ordered CuIn0.5Al0.5O2 in C2/m, under biaxial strain of -1% in the (001) plane | DFT (PBEsol) | computed band gap Eg: 1.0 eV
Na2WO4 in Fd-3m | r²SCAN0 | computed Eg (direct): 7.890 eV